DFT results

When NbSrSbS₆ (P312, #149) (uniaxial strain ∥ [0001]: +3%) is calculated with PBEsol, the calculated band-gap energy is 0.00 eV. When WTiSi₄ (Amm2, #38) is calculated with PET-MAD-S 1.6 (machine-learned potential), the bulk modulus K is 159 GPa. When sigma-phase AlTa₂ (uniaxial strain ∥ [110]: -0.5%) is calculated with PBEsol, the electronic density of states near the Fermi level (within about 0.4 eV) is 0.625 states/eV per atom, the ΔE vs. the undeformed cell is 0.363 meV/atom and the uniaxial stress (tension positive) is -1.359 GPa. We ran PET-OMat-S (machine-learned potential) on Ag₃Ir (Pmm2, #25) and found that its E_form is 0.30 eV atom⁻¹.